Formula & Space group & Theory & Result \\
\hline
CaAl2Si2-type BaMg2As2 & P-3m1, no. 164 & r2SCAN+rVV10 & hole effective mass m_h* in the (001) plane 0.55 m0; c-axis hole effective mass 0.80 m0 \\
AuSe6Cl2 & P-1, no. 2 & r2SCAN+rVV10 & effective mass of holes in a direction inclined at 13° to [10−1] 2.4 m0; effective mass of holes in a direction inclined at 16° to [1−11] 2.5 m0; effective mass of holes in a direction inclined at 25° to [111] 21 m0 \\
P2N7H12Br & P-1 & r2SCAN+rVV10 & effective mass of holes in a direction inclined at 4° to [110] 1.3 m0; effective mass of holes in a direction inclined at 9° to [1−10] 3.5 m0 \\
CH6ClN2NaO2 & Pmn2_1, no. 31 & r2SCAN+rVV10 & c-axis hole effective mass 2.5 m0; b-axis hole effective mass 5.5 m0 \\
GdI3 & R-3, no. 148 & r2SCAN+rVV10 & hole effective mass m_h* in the (001) plane 2.6 m0; c-axis hole effective mass 0.52 m0 \\
CsPb2NpO6 & R3 & r²SCAN & hole effective mass m_h* in the (001) plane 1.8 m0; c-axis hole effective mass 1.5 m0 \\
Cu4(PO4)3 & P-1, no. 2 & r²SCAN & hole effective mass m_h* at 4° from [010] 10 m0; valence-band hole effective mass at an angle of 5° to a 28 m0 \\
SrV3O8 & C2/m & r2SCAN+U & hole effective mass at 8° from the c axis 4.2 m0; b-axis hole effective mass 20 m0; m_h at 8° to the (100) plane normal 41 m0 \\
γ-FeO(OH) & Cmc2_1, no. 36 & r2SCAN+U+rVV10 & hole mass along the a-axis 1.5 m0; c-axis hole effective mass 1.9 m0; b-axis hole effective mass 17 m0 \\
TlIn2Br2Cl & I4/mmm, no. 139 & r2SCAN+rVV10 & hole effective mass m_h* in the (001) plane 0.27 m0; c-axis hole effective mass 0.81 m0 \\
Rb2U3O8(TeO3)2 & P-1 & r²SCAN & effective mass of holes in a direction inclined at 7° to [1−10] 3.5 m0; effective mass of holes in a direction inclined at 8° to [110] 5.0 m0; valence-band hole effective mass at an angle of 10° to the reciprocal axis c* 6.7 m0 \\
Ag3(PO4)2 & P2_1/c, no. 14 & r²SCAN & b-axis hole effective mass 2.5 m0; m_h at 18° to the (100) plane normal 3.7 m0; hole effective mass at 18° from the c axis 7.5 m0 \\
LiFeBr4 & I-4, no. 82 & r2SCAN+U+rVV10 & hole effective mass m_h* in the (001) plane 3.9 m0; c-axis hole effective mass 2.2 m0 \\
Cs2Np2O7 & C2/m, no. 12 & r²SCAN & b-axis hole effective mass 7.1 m0 \\
TlTiSn2Cl8 & P-1 & r2SCAN+U+rVV10 & effective mass of holes in a direction inclined at 17° to [1−10] 2.7 m0; effective mass of holes in a direction inclined at 17° to [110] 7.0 m0; valence-band hole effective mass at an angle of 15° to the reciprocal axis c* 15 m0 \\
TlHIF7 & P-1, no. 2 & r²SCAN & effective mass of holes in a direction inclined at 21° to [1−10] 2.2 m0; effective mass of holes in a direction inclined at 19° to [10−1] 5.1 m0; effective mass of holes in a direction inclined at 21° to [101] 10 m0 \\